LiTi3C2O2 (space group R-3m), spin-orbit: if heavy / r2SCAN meta-GGA / electrical resistivity of a square nanowire 8 nm wide at 300 K (r2SCAN, with any SOC correction) 21.4 uOhm cm
Nd2Cr3O12 (space group C2/c) / r2SCAN+U / volume 14 Å³ per atom
LiCuBe7 (space group I4_1md, tetragonal), spin-orbit: if heavy / r2SCAN meta-GGA / phonon-limited resistivity at 300 K along the most conductive direction (r2SCAN, with any spin-orbit correction) 9.02 uOhm cm / ρ_max/ρ_min over directions (r2SCAN, SOC-corrected where applicable) 1.15 / Ziman resistivity ρe-ph at T = 77 K (r²SCAN plus SOC correction, if any) 0.34 uOhm cm / relative temperature coefficient of the electron-phonon resistivity, d(ln ρ)/dT, at 300 K 0.522 % per K / electron transport relaxation time τtr at 300 K (Drude model, r2SCAN, incl. any SOC correction) 20.8 fs / Drude plasma energy at the r2SCAN level, with any correction for the spin-orbit interaction 5.00 eV
Ca2PtInGaAs3 (10-15) (space group P-3m1, trigonal) / r2SCAN+rVV10 / WF 3.9 eV
YScO2(O2) (space group Cm, monoclinic), element: O, site: O3 / BSE on r2SCAN / E_CBM − E_peak for the first O K-edge XANES peak (BSE) 3.8 eV / oxygen K-edge XANES linear dichroic signal 14.96 Mb
Ti3Nb2B2 (space group Cmmm) / r2SCAN meta-GGA / formation enthalpy -0.4 eV/atom
NaGa3N3H (01-11) (space group P3m1, trigonal) / r2SCAN meta-GGA (remark: perhaps lowered by a distortion) / E_surf 1.6 J m⁻²
MgNbN2 (space group I41/amd) / r2SCAN, from the optical spectrum / Drude plasma energy ħω_p 5.27 eV
CsGaSb2 (space group Pna21) / r2SCAN+rVV10 / B0 24 GPa
Mg2Si5O12 (space group Ima2, orthorhombic) / HSE06 hybrid DFT / theoretical direct gap Eg^dir 6.95 eV
CuPtF6 (space group P-1, triclinic), temperature: 300 / HSE06 hybrid DFT (remark: without scattering by spins) / BTE-calculated κ_latt in the direction of easiest heat flow at 300 K (DFT-HSE06) 3.40 W/m·K / mean lattice contribution to the thermal conductivity at 300 K with all elements monoisotopic (Boltzmann equation, HSE06) 2.65 W/m·K / lattice thermal conductivity along the a axis at 300 K from the Boltzmann transport equation with HSE06 2.31 W/m·K / HSE06 phonon thermal conductivity in the b direction at 300 K from Boltzmann transport theory 2.25 W/m·K / lattice thermal conductivity along the c axis at 300 K (BTE, HSE06) 2.45 W/m·K
Y3Au3Bi4 (space group R3m, rhombohedral) / r2SCAN+rVV10 / shear modulus μ 27 GPa / E 70 GPa
CsZn2AlTe4 (space group P2/c, monoclinic) / DD-r2SCANH with spin-orbit coupling / theoretical band gap 3.4 eV
Ra2PbTiO6 (space group Fm-3m, cubic) / r2SCAN meta-GGA / electron effective mass for density of states calculations 0.77 m_0 / DOS effective mass md* for holes 10.49 m_0 / minimum interband spacing to the next-higher band over near-edge electron states 1.80 eV / effective electron mass mn* in the direction of lowest mass 0.38 m_0 / heaviest principal electron mass 0.38 m_0 / energy of the lowest opposite-spin conduction state above the conduction band minimum 0.00 eV
MgNi2Sc7ON7H2 (space group Pmmm) / r2SCAN, with independent particles / extinction coefficient κ of the film at a wavelength of 193 nm 1.54 / n (film, λ = 193 nm) 2.23
Cs3InSb2 (space group C2/m, monoclinic), temperature: 300 / Boltzmann equation in r2SCAN / orientationally averaged κ_lat at 300 K from r2SCAN 0.21 W/m·K / lattice contribution to the thermal conductivity along the least conducting axis at 300 K, calculated by solving the BTE with the r²SCAN functional 0.14 W/m·K / κph anisotropy ratio (max/min, 300 K, r2SCAN-BTE) 1.71 / mean phonon Γ/ω at 300 K (r2SCAN BTE) 7.60 % / ratio of coherence conductivity κc to total lattice thermal conductivity κL at 300 K (BTE with the r2SCAN functional) 38.00 %